Simulation summary

monoclinic La8PdGe2 [C2/m, no. 12] / r²SCAN / magnetic moment 0.0 μB per atom
rhombohedral Ni2PdPtTe6 [R3, no. 146] / r²SCAN / magnetic moment 0.0 μB per atom
orthorhombic AgCuIrO4 [Imma, no. 74] / r2SCAN+U / magnetic moment 0.1 μB per atom
monoclinic Mn5Fe2 [C2/c, no. 15] / r²SCAN / magnetic moment 0.0 μB per atom
LaGdCu2O4 [P-3m1] / r²SCAN / magnetic moment 0.0 μB per atom
trigonal Ru2IrO6 [P321, no. 150] / r²SCAN / magnetic moment 0.1 μB per atom
monoclinic Pb2PtNpO6 [C2/m, no. 12] / r²SCAN / magnetic moment 0.0 μB per atom
cubic Cu6FeO8 [Fm-3m, no. 225] / r2SCAN+U / magnetic moment 0.3 μB per atom
monoclinic EuHfO3Cl [C2/m, no. 12] / r²SCAN / magnetic moment 1.0 μB per atom
monoclinic CaCuV2O7 [P2/c, no. 13] / r²SCAN / magnetic moment 0.0 μB per atom
tetragonal Ti5Fe3 [P4/mmm, no. 123] / r²SCAN / magnetic moment 0.1 μB per atom
Ag6NiCl12 [R-3] / r2SCAN+U+rVV10 / magnetic moment 0.1 μB per atom
monoclinic C6H18O6P3RuS6 [C2/c, no. 15] / r2SCAN+rVV10 / magnetic moment 0.0 μB per atom
rhombohedral Ra2EuBiO6 [R-3, no. 148] / r²SCAN / magnetic moment 0.0 μB per atom
monoclinic Ni6PtCu2 [C2/m, no. 12] / r²SCAN / magnetic moment 0.5 μB per atom
Remeika phase Ce3Ru4Sn13 / r²SCAN / magnetic moment 0.0 μB per atom
monoclinic CsNaPuO3 [P21/m, no. 11] / r²SCAN / magnetic moment 0.7 μB per atom
monoclinic La5Fe2 [C2/c, no. 15] / r²SCAN / magnetic moment 0.0 μB per atom
Na2TlMnF8 [C2/m] / r2SCAN+U / magnetic moment 0.3 μB per atom
orthorhombic Ti6InGe [Amm2, no. 38] / r²SCAN / magnetic moment 0.0 μB per atom
orthorhombic MnFeSi [Pnma, no. 62] / r²SCAN / magnetic moment 1.7 μB per atom
monoclinic Cr2O(PO4) [C2/c, no. 15] / r2SCAN+U / magnetic moment 0.0 μB per atom
tetragonal CrMnGa [I4mm, no. 107] / r²SCAN / magnetic moment 0.0 μB per atom
tetragonal Ba12Sr3Mg [P4/mmm, no. 123] / r²SCAN / magnetic moment 0.0 μB per atom
triclinic RePCl9 [P-1, no. 2] / r2SCAN+rVV10 / magnetic moment 0.0 μB per atom
SrCo3(CO3)4 [R3] / r2SCAN+U / magnetic moment 0.1 μB per atom
tetragonal La2Ir3AgAs4 [P-4m2, no. 115] / r²SCAN / magnetic moment 0.0 μB per atom
monoclinic Bi2CuO3(SO4) [C2/c, no. 15] / r²SCAN / magnetic moment 0.0 μB per atom
CsFeCrCl6 [C2] / r2SCAN+U+rVV10 / magnetic moment 0.0 μB per atom
Na2NpHfS4 [P2/m] / r²SCAN / magnetic moment 0.0 μB per atom
cubic TiVRuAl [F-43m, no. 216] / r²SCAN / magnetic moment 0.6 μB per atom
hexagonal NpAuGa [P63/mmc, no. 194] / r²SCAN / magnetic moment 0.0 μB per atom